Computed values

| compound | space group | functional | remark | formation energy referenced to the C2/m phases of Li₄Sr₃Ge₂N₆ and Li₄Sr₃Sn₂N₆ [meV/atom] |
|---|---|---|---|---|
| Li4Sr3SnGeN6 | Cm | SevenNet-0 (machine-learned potential) | doubtful: the cell and its end members may not have kept one structure | 2.096 |